Calculated properties

DFT (r2SCAN) predicts that Er2Ni2I [R-3m] has a density of 8.45 g/cm³, an energy above competing phases of 46 meV/atom and a states at Fermi level of 0.71 per eV per atom. DFT (r2SCAN) predicts that L12 TiRh3 has a density of 10.62 g/cm³, a cohesive energy of 5.92 eV/atom and a states at Fermi level of 0.83 per eV per atom. When it is measured, the density is 10.51 g/cm³. DFT (r2SCAN) gives KLaS2 [R-3m] a density of 3.45 g/cm³, an energy above competing phases of -127 meV/atom and a cohesive energy of 4.87 eV/atom. DFT (r2SCAN) predicts that Hf8Ni9Sn8O [Imm2] (no spin) has a density of 10.49 g/cm³, a cohesive energy of 5.33 eV/atom and a states at Fermi level of 0.293 per eV per atom. DFT (r2SCAN) gives ZrNi2Cu2Al8 [Fmmm, orthorhombic] a density of 5.00 g/cm³, an energy above competing phases of 30 meV/atom, a cohesive energy of 4.43 eV/atom and a states at Fermi level of 0.26 per eV per atom. DFT (r2SCAN) predicts that Li2PtF6 [P312, trigonal] has a density of 5.48 g/cm³, an energy above competing phases of 25 meV/atom and a cohesive energy of 3.89 eV/atom. Experimentally, Li2PtF6 (Na2SnF6 type, P21/c) has a density of 5.33 g/cm³ (direct density measurement). DFT (r2SCAN) gives Li3AlP2 [Cmce] a density of 1.86 g/cm³, an energy above competing phases of -83 meV/atom and a cohesive energy of 3.38 eV/atom. Measurements on Li3AlP2 (orthorhombic) find a density of 1.866 g/cm³ (calculated from X-ray cell). r²SCAN+rVV10 predicts that Th5N6H2 [R-3m, rhombohedral] has a density of 9.98 g/cm³, an energy above competing phases of 19 meV/atom and a cohesive energy of 6.71 eV/atom. DFT (r2SCAN) gives CoNiGa2 [Fm-3m, cubic] a density of 8.94 g/cm³, an energy above competing phases of 33 meV/atom, a cohesive energy of 4.05 eV/atom and a states at Fermi level of 0.23 per eV per atom. r²SCAN+rVV10 gives Li2HfI6 [R-3, rhombohedral] a density of 5.17 g/cm³, an energy above competing phases of -25 meV/atom and a cohesive energy of 3.26 eV/atom. DFT (r2SCAN) predicts that Cu2MgTe2 [P-3m1, trigonal] has a density of 6.19 g/cm³, an energy above competing phases of 113 meV/atom and a cohesive energy of 3.16 eV/atom. r²SCAN+rVV10 gives MgGa2GeO6 [R3, rhombohedral] a density of 5.78 g/cm³, an energy above competing phases of 31 meV/atom and a cohesive energy of 5.16 eV/atom. DFT (r2SCAN) gives NdIrGe3 [I4mm] a density of 9.40 g/cm³, an energy above competing phases of -13 meV/atom and a states at Fermi level of 0.26 per eV per atom. DFT (r2SCAN) predicts that Zr2CSb2 [P-3m1] has a density of 6.59 g/cm³, a cohesive energy of 5.50 eV/atom and a states at Fermi level of 0.289 per eV per atom. r²SCAN+rVV10 predicts that KN3 [R-3m, rhombohedral] has a density of 1.71 g/cm³, an energy above competing phases of 43 meV/atom and a cohesive energy of 4.03 eV/atom. In experiments on KN3 (I4/mcm), the density is 2.04 g/cm³ (293 K). DFT (r2SCAN) gives KMgH3 [Pm-3m, cubic] a density of 1.73 g/cm³, an energy above competing phases of -17 meV/atom and a cohesive energy of 2.27 eV/atom. DFT (r2SCAN) predicts that Ti4Sn2C3 [P-3m1] has a density of 6.25 g/cm³, a cohesive energy of 6.08 eV/atom and a states at Fermi level of 0.277 per eV per atom. DFT (r2SCAN) predicts that GaRhCl6 [R-3, rhombohedral] (non-spin-polarized) has a density of 3.88 g/cm³ and a cohesive energy of 2.93 eV/atom. DFT (r2SCAN) gives TiCoGe [P-62m, hexagonal] a density of 7.27 g/cm³, an energy above competing phases of -16 meV/atom, a cohesive energy of 5.00 eV/atom and a states at Fermi level of 0.29 per eV per atom. DFT (r2SCAN) predicts that SrAl4 [I4/mmm, tetragonal] has a density of 2.92 g/cm³, an energy above competing phases of -68 meV/atom, a cohesive energy of 3.49 eV/atom and a states at Fermi level of 0.25 per eV per atom. Experiment gives it a density of 2.948 g/cm³ (X-ray density). r²SCAN+rVV10 gives CaCoN [P4_2/mmc, tetragonal] a density of 4.25 g/cm³ and a cohesive energy of 4.74 eV/atom. r²SCAN+rVV10 gives Te3I [R-3m] a density of 6.15 g/cm³, an energy above competing phases of 133 meV/atom, a cohesive energy of 2.13 eV/atom and a states at Fermi level of 0.71 per eV per atom. r²SCAN+D4 predicts that ordered BSe0.5S0.5 [R-3m, rhombohedral] has a density of 3.66 g/cm³ and an energy above competing phases of 33 meV/atom. r²SCAN+rVV10 predicts that InOCl [P4/nmm] has a density of 4.02 g/cm³ and a cohesive energy of 3.84 eV/atom. In experiments on InOCl (Pmmn), the density is 4.64 g/cm³.